Computed values

Cd₃Zn₂S₅ (R3m, rhombohedral); HSE06; computed direct gap Eg,dir: 2.322 eV
CaPtGeSi2 (Fmm2); WC; density of states N(E) averaged over approximately EF ± 0.4 eV: 0.292 states/eV per atom
Mg₂HgZn₅Se₈ (P3m1, trigonal), +3% uniaxial strain along [11-20], other dimensions held; DD-RSH-CAM; computed direct gap Eg,dir: 1.918 eV
TaV₂MoO₆ (R3, rhombohedral); PBEsol+SOC (remark: doubtful); magnetization M: 0.30 μ_B/atom
ZnIn₂Se₄ (R3m, rhombohedral); rVV10; G_VRH: 13.85 GPa; VRH-averaged elastic modulus E: 37.23 GPa; single-crystal elastic constant C11: 73.13 GPa; single-crystal elastic constant C12: 35.04 GPa; single-crystal elastic constant C13: 21.87 GPa; single-crystal elastic constant C33: 59.47 GPa
rhombohedral NiF₃ (R-3c, rhombohedral); r2SCAN; highest zone-center phonon frequency of the computed cell: 573.8 1/cm; largest atomic spin magnetic moment: 0.960 μB
MoMn₂Pt (P4/mmm, tetragonal); PBEsol+DMFT; maximum PM-phase persistent d-shell moment: 1.189 μB; largest equal-time local magnetic moment of any d shell: 2.339 μB; m*/m_band: 2.483
Cd₇S₂Se₂Te₃ (C2/m, monoclinic); PET-OMAD-S (machine-learned potential); formation energy: -0.38 eV/atom